DFT results

Compound & Symmetry & Case & Functional & Remark & Result \\
\hline
TaTiHf$_{2}$N & P4/mmm & neutral Ti-on-Ta antisite defect, pure-element reservoirs, 30-atom supercell & vdW-DF & doubtful: it includes the strain energy of another functional's geometry & formation energy E$_{f}$ -0.09 eV \\
Pb$_{2}$FeLiO$_{6}$ & - & (010)-oriented film, film thickness ~8 Å, plane indexed on the ordered lattice, Zr replacing the outermost Pb atoms & r²SCAN & - & workfunction 5.13 eV \\